First-principles data

AlH$_{2}$(CH$_{3}$)/NiAl(100) (Al-terminated); RPBE//rev-vdW-DF2 (remark: the same calculation in rev-vdW-DF2 missed its lab check on binding energies); free energy of adsorption with harmonic vibrational contributions at 200 °C and 10 Pa -1.00 eV; free energy of adsorption with harmonic vibrational contributions at 300 °C and 10 Pa -0.74 eV; free energy of adsorption with harmonic vibrational contributions at 400 °C and 10 Pa -0.49 eV